Calculated properties

* Hf2S (space group P63/mmc), interstitial He: r2SCAN single-atom helium binding energy in the host -2.99 eV, change in cell volume induced by one extra helium atom 6.6 Å3, change in total cell magnetisation on addition of one helium atom 0.00 Bohr magnetons
* calcium hafnium nitride Ca$_{6}$Hf$_{13}$N$_{19}$ (space group R$\bar{3}$): r2SCAN magnetization M 0.00 μB/atom
* NaZn$_{4}$Se$_{4}$I (space group P2$_{1}$3): a learned potential, on a structure that the potential relaxed and DFT didn't MLIP-relaxed volume (no DFT relaxation) 23.75 Å3/atom, MLFF formation energy E$_{form}$ of the MLFF-optimised structure without DFT re-optimisation -0.905 eV/atom, ML-potential decomposition energy (negative if stable, structure relaxed by the potential and not by DFT) 121 meV atom⁻¹
* scandium tantalum sulfide Sc$_{2}$TaS$_{6}$ (space group C2/m), (10$\bar{1}$) surface: r²SCAN+D4 specific surface energy 0.19 J m-2
* hafnium titanium tungsten carbide Hf$_{2}$TiWC$_{4}$ (space group P2/m): r2SCAN mass density 11.74 g cm⁻³, decomposition energy ΔE$_{d}$ (compound minus competing phases) 67 meV atom⁻¹, E$_{coh}$ per atom 7.76 eV/atom, N(E$_{F}$) 0.32 per eV per atom
* Pt$_{2}$CuAl intermetallic (space group P4/mmm), (103) surface: r2SCAN vacuum work function 4.97 eV
* Ag$_{8}$InAl$_{6}$MoF$_{32}$ (space group P$\bar{1}$), (001) surface: r2SCAN specific surface energy 0.37 J m-2
* manganese nickel silicide Mn$_{2}$Ni$_{3}$Si (space group P6$_{3}$/mmc), (20$\bar{2}$1) surface: r2SCAN specific surface energy 2.24 J m-2